Relaxed structures from a DFT study of interstitial As at the Lomer edge dislocation in Si (Fd-3m)

They can include metastable forms and reference structures, such as a clean host or a free molecule. Learned potentials proposed many of the starting structures, and made any amorphous part.

The defect in the dipole's cell (AsSi560, charge -1), relaxed in r2SCAN:
561
Lattice="19.118 -19.3038 -1.9265 19.1181 19.3038 1.9234 0 0 15.3992" pbc="T T T"
Si 19.184 -17.249 -0.003
Si 21.204 -15.868 -0.003
Si 17.371 -15.845 -0.003
Si 15.896 -11.674 -0.003
Si 19.628 -11.737 -0.003
Si 23.469 -11.737 -0.003
Si 12.117 -11.566 -0.005
Si 25.454 -10.379 -0.003
Si 14.045 -10.297 -0.004
Si 17.789 -10.309 -0.002
Si 21.555 -10.345 -0.003
Si 8.284 -6.467 0
Si 12.132 -6.466 -0.001
Si 15.854 -6.291 -0.001
Si 19.577 -6.158 -0.002
Si 23.438 -6.161 -0.004
Si 27.388 -6.067 -0.004
Si 31.302 -6.07 -0.002
Si 10.208 -5.235 0
Si 6.499 -5.021 0
Si 13.918 -5.015 -0.001
Si 17.613 -4.794 -0.001
Si 21.456 -4.773 -0.002
Si 25.357 -4.765 -0.005
Si 33.349 -4.748 -0.002
Si 29.362 -4.62 -0.003
Si 8.991 -1.255 -0.001
Si 11.364 -1.248 0
Si 27.06 -0.985 -0.008
Si 24.74 -0.936 -0.03
Si 5.408 -0.764 0
Si 14.901 -0.759 -0.001
Si 1.535 -0.707 0
Si 18.647 -0.662 0
Si 35.893 -0.669 -0.004
Si 31.938 -0.567 -0.004
Si 22.036 -0.433 -0.029
Si 23.235 -1.856 1.745
Si 18.844 -18.593 1.923
Si 17.57 -14.486 1.921
Si 21.387 -14.497 1.922
Si 19.524 -13.107 1.921
Si 23.391 -13.139 1.922
Si 15.818 -12.991 1.921
Si 10.199 -9.012 1.921
Si 14.059 -9.007 1.92
Si 17.803 -8.966 1.921
Si 29.325 -8.951 1.926
Si 21.567 -8.949 1.919
Si 25.463 -8.946 1.922
Si 8.269 -7.743 1.925
Si 12.134 -7.746 1.922
Si 15.906 -7.615 1.92
Si 23.492 -7.57 1.918
Si 19.653 -7.54 1.916
Si 27.401 -7.51 1.924
Si 10.209 -3.99 1.925
Si 6.588 -3.722 1.927
Si 13.829 -3.712 1.925
Si 17.451 -3.422 1.917
Si 33.487 -3.353 1.925
Si 21.364 -3.325 1.869
Si 8.511 -2.484 1.928
Si 11.898 -2.474 1.923
Si 4.992 -2.098 1.925
Si 15.428 -2.085 1.917
Si 19.263 -1.987 1.884
Si 35.578 -2.024 1.923
Si 31.594 -1.922 1.933
Si 7.931 1.893 1.925
Si 12.424 1.9 1.929
Si 3.929 2.021 1.924
Si 16.394 2.05 1.935
Si 34.498 2.095 1.919
Si 27.554 2.4 1.908
Si 30.967 2.466 1.911
Si 10.18 3.108 1.928
Si 6.035 3.339 1.924
Si 14.307 3.358 1.931
Si 25.658 3.705 1.918
Si 32.894 3.714 1.917
Si 29.241 3.943 1.906
Si 8.257 7.472 1.924
Si 12.127 7.475 1.926
Si 16.019 7.585 1.931
Si 19.85 7.599 1.939
Si 23.604 7.637 1.931
Si 27.37 7.744 1.921
Si 10.198 8.911 1.925
Si 14.048 8.936 1.927
Si 17.932 8.982 1.931
Si 21.713 8.997 1.927
Si 25.453 9.017 1.925
Si 29.307 9.008 1.919
Si 23.688 12.999 1.924
Si 16.119 13.137 1.926
Si 19.982 13.114 1.925
Si 18.118 14.5 1.925
Si 21.934 14.491 1.924
Si 25.255 -3.438 1.984
Si 29.426 -3.227 1.983
Si 27.251 -2.107 2.021
Si 20.15 2.178 1.988
Si 23.913 2.247 2.029
Si 18.183 3.529 1.964
Si 21.967 3.581 1.992
Si 19.193 -17.249 3.848
Si 21.21 -15.868 3.847
Si 17.383 -15.842 3.847
Si 15.897 -11.674 3.846
Si 19.629 -11.737 3.845
Si 23.468 -11.737 3.847
Si 12.12 -11.568 3.84
Si 25.453 -10.379 3.848
Si 10.195 -10.293 3.848
Si 14.046 -10.297 3.844
Si 17.789 -10.307 3.845
Si 21.555 -10.343 3.844
Si 8.286 -6.468 3.85
Si 12.131 -6.471 3.849
Si 15.854 -6.297 3.844
Si 19.589 -6.148 3.825
Si 10.209 -5.237 3.849
Si 13.917 -5.02 3.847
Si 17.613 -4.798 3.836
Si 21.475 -4.759 3.801
Si 9.011 -1.244 3.848
Si 11.394 -1.245 3.85
Si 5.412 -0.764 3.85
Si 14.989 -0.759 3.845
Si 1.538 -0.707 3.85
Si 18.859 -0.692 3.832
Si 22.729 -0.665 3.766
Si 35.899 -0.666 3.847
Si 26.685 -0.59 3.81
Si 31.958 -0.552 3.849
Si 7.547 0.541 3.85
Si 12.848 0.547 3.848
Si 3.602 0.667 3.85
Si 16.79 0.683 3.843
Si 20.657 0.738 3.819
Si 24.515 0.771 3.825
Si 34.088 0.764 3.848
Si 30.493 1.236 3.844
Si 6.163 4.736 3.849
Si 25.591 5.022 3.842
Si 33.005 5.02 3.842
Si 29.284 5.21 3.829
Si 27.377 6.469 3.847
Si 31.209 6.453 3.837
Si 23.617 11.687 3.85
Si 22.124 15.848 3.849
Si 18.301 15.87 3.849
Si 20.313 17.252 3.848
Si 23.428 -6.186 3.854
Si 27.399 -6.1 3.874
Si 31.312 -6.085 3.871
Si 6.499 -5.022 3.852
Si 25.357 -4.823 3.88
Si 29.373 -4.657 3.887
Si 33.346 -4.746 3.853
Si 28.11 1.22 3.851
Si 10.185 4.568 3.852
Si 14.197 4.749 3.858
Si 18.05 4.866 3.886
Si 21.852 4.898 3.906
Si 8.227 6.028 3.851
Si 12.144 6.033 3.855
Si 16.068 6.203 3.87
Si 19.914 6.256 3.88
Si 23.663 6.32 3.853
Si 21.725 10.331 3.852
Si 25.461 10.301 3.85
Si 14.062 10.362 3.855
Si 17.95 10.364 3.857
Si 16.034 11.741 3.854
Si 19.879 11.75 3.852
Si 12.144 11.798 3.855
Si 23.09 -2.013 5.727
Si 18.845 -18.592 5.773
Si 17.575 -14.484 5.772
Si 21.39 -14.497 5.772
Si 19.527 -13.105 5.771
Si 23.393 -13.141 5.771
Si 15.825 -12.986 5.775
Si 10.201 -9.014 5.776
Si 14.057 -9.012 5.772
Si 17.806 -8.961 5.766
Si 21.558 -8.956 5.773
Si 25.459 -8.953 5.777
Si 29.329 -8.963 5.785
Si 8.272 -7.743 5.775
Si 12.134 -7.747 5.775
Si 15.904 -7.616 5.77
Si 23.483 -7.582 5.775
Si 19.656 -7.529 5.758
Si 27.404 -7.531 5.787
Si 10.206 -3.991 5.774
Si 6.592 -3.717 5.775
Si 13.823 -3.718 5.773
Si 17.417 -3.449 5.768
Si 21.251 -3.43 5.755
Si 25.181 -3.377 5.763
Si 33.464 -3.343 5.773
Si 29.325 -3.139 5.77
Si 8.516 -2.477 5.774
Si 11.896 -2.478 5.774
Si 4.991 -2.097 5.775
Si 15.422 -2.094 5.77
Si 19.228 -2.041 5.758
Si 35.568 -2.019 5.772
Si 27.061 -1.917 5.759
Si 31.565 -1.904 5.773
Si 7.939 1.892 5.774
Si 12.454 1.892 5.774
Si 3.934 2.02 5.774
Si 16.454 2.024 5.774
Si 20.306 2.057 5.765
Si 24.097 2.101 5.766
Si 34.515 2.099 5.771
Si 27.61 2.465 5.77
Si 30.994 2.474 5.768
Si 10.195 3.103 5.774
Si 6.041 3.337 5.773
Si 14.347 3.342 5.774
Si 18.286 3.45 5.775
Si 22.102 3.477 5.779
Si 25.693 3.721 5.77
Si 32.916 3.722 5.771
Si 29.298 3.981 5.768
Si 8.257 7.472 5.776
Si 12.128 7.475 5.779
Si 16.018 7.591 5.79
Si 19.853 7.605 5.798
Si 23.612 7.635 5.776
Si 27.379 7.747 5.772
Si 10.198 8.909 5.778
Si 14.047 8.939 5.785
Si 17.933 8.985 5.789
Si 21.72 8.997 5.778
Si 25.459 9.017 5.776
Si 23.688 13 5.775
Si 16.117 13.143 5.777
Si 19.983 13.117 5.775
Si 18.118 14.502 5.775
Si 21.935 14.493 5.774
Si 19.193 -17.248 7.698
Si 21.21 -15.868 7.697
Si 17.383 -15.841 7.697
Si 15.901 -11.668 7.7
Si 19.625 -11.739 7.698
Si 23.466 -11.741 7.696
Si 12.12 -11.567 7.706
Si 25.453 -10.389 7.695
Si 10.193 -10.295 7.703
Si 14.047 -10.296 7.703
Si 17.795 -10.298 7.698
Si 21.549 -10.348 7.696
Si 8.283 -6.468 7.7
Si 12.128 -6.469 7.699
Si 15.845 -6.302 7.698
Si 19.558 -6.176 7.698
Si 23.411 -6.175 7.695
Si 27.365 -6.065 7.694
Si 31.283 -6.052 7.696
Si 10.206 -5.236 7.7
Si 6.5 -5.018 7.7
Si 13.913 -5.019 7.699
Si 17.6 -4.804 7.698
Si 21.425 -4.787 7.697
Si 25.311 -4.761 7.691
Si 33.335 -4.741 7.697
Si 29.323 -4.596 7.693
Si 9.014 -1.243 7.699
Si 11.397 -1.245 7.7
Si 5.413 -0.764 7.7
Si 14.995 -0.764 7.698
Si 1.539 -0.707 7.7
Si 18.871 -0.71 7.698
Si 22.74 -0.679 7.693
Si 35.9 -0.665 7.696
Si 26.669 -0.568 7.694
Si 31.957 -0.55 7.696
Si 7.549 0.542 7.699
Si 12.856 0.543 7.699
Si 3.603 0.667 7.699
Si 16.803 0.671 7.698
Si 20.676 0.716 7.696
Si 24.537 0.761 7.697
Si 34.09 0.765 7.696
Si 28.115 1.23 7.692
Si 30.499 1.241 7.696
Si 10.194 4.562 7.698
Si 6.167 4.734 7.698
Si 14.219 4.736 7.697
Si 18.105 4.815 7.698
Si 21.917 4.831 7.702
Si 25.603 5.027 7.694
Si 33.015 5.026 7.697
Si 29.306 5.23 7.696
Si 8.232 6.022 7.697
Si 12.16 6.021 7.697
Si 16.105 6.171 7.698
Si 19.963 6.211 7.701
Si 23.676 6.317 7.699
Si 27.389 6.472 7.698
Si 31.226 6.468 7.697
Si 21.728 10.334 7.7
Si 25.464 10.303 7.699
Si 14.061 10.364 7.708
Si 17.945 10.377 7.702
Si 16.03 11.748 7.703
Si 23.619 11.69 7.7
Si 12.146 11.789 7.714
Si 19.881 11.752 7.7
Si 22.121 15.849 7.699
Si 18.293 15.873 7.699
Si 20.31 17.254 7.698
Si 18.843 -18.593 9.623
Si 17.568 -14.486 9.625
Si 21.386 -14.498 9.623
Si 19.522 -13.106 9.624
Si 23.389 -13.141 9.622
Si 15.818 -12.988 9.624
Si 10.201 -9.009 9.625
Si 14.061 -9.005 9.627
Si 17.806 -8.961 9.63
Si 21.559 -8.956 9.62
Si 25.46 -8.955 9.614
Si 29.332 -8.966 9.606
Si 8.27 -7.743 9.625
Si 12.135 -7.744 9.625
Si 15.907 -7.612 9.628
Si 23.484 -7.583 9.615
Si 19.656 -7.531 9.636
Si 27.407 -7.533 9.601
Si 10.206 -3.99 9.625
Si 6.592 -3.717 9.625
Si 13.824 -3.716 9.625
Si 17.419 -3.448 9.629
Si 21.255 -3.427 9.64
Si 25.185 -3.383 9.622
Si 33.465 -3.344 9.621
Si 29.331 -3.146 9.618
Si 8.516 -2.476 9.624
Si 11.897 -2.477 9.625
Si 4.991 -2.097 9.625
Si 15.423 -2.093 9.627
Si 19.231 -2.038 9.639
Si 35.568 -2.02 9.621
Si 27.069 -1.928 9.618
Si 31.567 -1.905 9.619
Si 7.939 1.892 9.624
Si 12.454 1.892 9.623
Si 3.934 2.021 9.624
Si 16.453 2.024 9.623
Si 20.303 2.054 9.629
Si 24.098 2.106 9.626
Si 34.515 2.099 9.621
Si 27.612 2.462 9.616
Si 30.994 2.473 9.625
Si 10.195 3.103 9.623
Si 6.041 3.337 9.623
Si 14.347 3.343 9.623
Si 18.285 3.451 9.622
Si 22.098 3.473 9.626
Si 25.699 3.721 9.618
Si 32.916 3.722 9.623
Si 29.299 3.981 9.623
Si 8.259 7.465 9.622
Si 12.136 7.461 9.62
Si 16.025 7.583 9.609
Si 19.856 7.602 9.605
Si 23.613 7.636 9.619
Si 27.376 7.744 9.626
Si 10.209 8.888 9.62
Si 14.056 8.925 9.615
Si 17.936 8.982 9.614
Si 21.721 8.996 9.621
Si 25.46 9.018 9.623
Si 23.687 13.002 9.624
Si 16.11 13.146 9.625
Si 19.979 13.119 9.624
Si 18.113 14.503 9.624
Si 21.933 14.494 9.624
Si 23.099 -2.011 9.656
Si 19.181 -17.249 11.548
Si 21.202 -15.869 11.547
Si 17.366 -15.844 11.548
Si 15.897 -11.673 11.549
Si 19.628 -11.737 11.549
Si 23.468 -11.737 11.546
Si 25.453 -10.38 11.545
Si 10.192 -10.292 11.55
Si 21.554 -10.344 11.548
Si 8.284 -6.468 11.55
Si 12.132 -6.467 11.549
Si 23.429 -6.188 11.537
Si 27.404 -6.105 11.515
Si 31.317 -6.092 11.52
Si 10.208 -5.236 11.55
Si 6.498 -5.022 11.547
Si 25.361 -4.83 11.504
Si 33.35 -4.751 11.54
Si 29.378 -4.663 11.502
Si 9.011 -1.244 11.55
Si 11.395 -1.244 11.55
Si 5.412 -0.764 11.549
Si 1.538 -0.707 11.55
Si 35.899 -0.667 11.546
Si 31.959 -0.554 11.543
Si 7.547 0.542 11.549
Si 3.601 0.667 11.549
Si 24.529 0.708 11.515
Si 34.088 0.763 11.544
Si 28.112 1.215 11.533
Si 30.495 1.235 11.55
Si 10.186 4.565 11.546
Si 6.163 4.734 11.548
Si 14.2 4.745 11.543
Si 18.051 4.862 11.514
Si 21.858 4.902 11.494
Si 25.583 5.018 11.546
Si 8.227 6.024 11.547
Si 12.148 6.026 11.545
Si 16.071 6.199 11.531
Si 19.913 6.255 11.527
Si 23.664 6.328 11.548
Si 21.724 10.331 11.546
Si 25.461 10.302 11.548
Si 14.068 10.352 11.536
Si 17.952 10.362 11.544
Si 16.036 11.738 11.544
Si 19.879 11.75 11.547
Si 23.616 11.688 11.547
Si 12.151 11.783 11.529
Si 22.122 15.849 11.549
Si 18.294 15.872 11.549
Si 20.31 17.254 11.548
Si 12.119 -11.563 11.552
Si 14.046 -10.295 11.55
Si 17.789 -10.307 11.55
Si 15.856 -6.294 11.554
Si 19.588 -6.15 11.567
Si 13.918 -5.017 11.551
Si 17.615 -4.796 11.56
Si 21.474 -4.764 11.59
Si 14.99 -0.759 11.553
Si 18.858 -0.691 11.567
Si 22.711 -0.68 11.628
Si 26.711 -0.613 11.575
Si 12.849 0.547 11.55
Si 16.791 0.685 11.555
Si 20.657 0.739 11.575
Si 33.005 5.022 11.551
Si 29.282 5.209 11.563
Si 27.375 6.466 11.554
Si 31.208 6.453 11.557
Si 25.263 -3.447 13.399
Si 29.436 -3.236 13.407
Si 27.263 -2.119 13.372
Si 20.144 2.162 13.418
As 23.881 2.227 13.39
Si 18.187 3.533 13.439
Si 21.903 3.635 13.446
Si 18.838 -18.595 13.473
Si 17.567 -14.487 13.472
Si 21.386 -14.498 13.472
Si 19.523 -13.107 13.472
Si 23.389 -13.139 13.471
Si 15.816 -12.991 13.473
Si 10.199 -9.009 13.474
Si 14.06 -9.005 13.474
Si 17.803 -8.966 13.475
Si 29.326 -8.953 13.468
Si 21.567 -8.95 13.474
Si 25.463 -8.947 13.47
Si 8.268 -7.743 13.475
Si 12.134 -7.744 13.474
Si 15.907 -7.613 13.476
Si 23.493 -7.571 13.474
Si 19.653 -7.54 13.478
Si 27.402 -7.512 13.468
Si 10.209 -3.99 13.474
Si 6.588 -3.722 13.472
Si 13.83 -3.71 13.474
Si 17.453 -3.421 13.48
Si 33.49 -3.356 13.468
Si 21.362 -3.336 13.521
Si 8.511 -2.484 13.469
Si 11.898 -2.473 13.476
Si 4.992 -2.098 13.474
Si 15.429 -2.084 13.481
Si 19.264 -1.987 13.513
Si 35.579 -2.025 13.47
Si 31.599 -1.925 13.459
Si 7.931 1.892 13.474
Si 12.426 1.899 13.47
Si 3.927 2.021 13.474
Si 16.399 2.049 13.466
Si 34.491 2.096 13.473
Si 27.549 2.375 13.486
Si 30.955 2.468 13.483
Si 10.182 3.107 13.471
Si 6.034 3.338 13.474
Si 14.311 3.357 13.469
Si 25.678 3.714 13.482
Si 32.887 3.716 13.475
Si 29.224 3.944 13.486
Si 8.257 7.471 13.471
Si 12.128 7.472 13.47
Si 16.02 7.584 13.468
Si 19.852 7.596 13.47
Si 23.603 7.64 13.473
Si 27.373 7.749 13.473
Si 10.199 8.908 13.468
Si 14.049 8.935 13.468
Si 17.934 8.98 13.471
Si 21.712 8.999 13.472
Si 25.453 9.019 13.473
Si 23.687 12.998 13.472
Si 16.121 13.136 13.47
Si 19.982 13.114 13.473
Si 18.118 14.5 13.472
Si 21.934 14.492 13.473
Si 23.238 -1.876 13.631
Si 7.542 0.542 15.399
Si 12.794 0.552 15.399
Si 3.598 0.667 15.399
Si 16.66 0.7 15.4
Si 34.073 0.754 15.396
Si 20.217 0.966 15.406
Si 23.765 1.091 15.447
Si 28.053 1.117 15.403
Si 30.459 1.214 15.397
Si 10.184 4.566 15.398
Si 6.162 4.736 15.398
Si 14.195 4.748 15.4
Si 18.055 4.853 15.403
Si 21.858 4.894 15.434
Si 25.572 5.023 15.406
Si 33.003 5.022 15.396
Si 29.28 5.214 15.396
Si 8.226 6.027 15.398
Si 12.143 6.033 15.398
Si 16.073 6.196 15.4
Si 19.913 6.25 15.405
Si 23.655 6.331 15.399
Si 27.37 6.465 15.392
Si 31.207 6.455 15.395
Si 21.722 10.33 15.399
Si 25.459 10.301 15.399
Si 14.063 10.36 15.397
Si 17.949 10.362 15.4
Si 16.035 11.74 15.398
Si 19.878 11.749 15.399
Si 23.615 11.687 15.398
Si 12.145 11.797 15.393
Si 22.124 15.847 15.399
Si 18.302 15.869 15.398
Si 20.314 17.252 15.398
